First-principles data

## amorphous SiO2 (4.1 F nm⁻²), ligand transfer F* + HCl → Cl* + HF, which hands Cl to a top Si atom (originally bonded to 3 O and 1 F), 1.45 nm² cell
r2SCAN+rVV10 results
remark: one patch of a glass that a learned potential made
Bader atomic charge of the reacting silicon atom in the transition-state structure: 3.31 e
Bader atomic charge of the reacting fluorine atom in the transition-state structure: -0.79 e
Bader atomic charge of the reacting hydrogen atom in the transition-state structure: 0.58 e
Bader atomic charge of the reacting chlorine atom in the transition-state structure: -0.59 e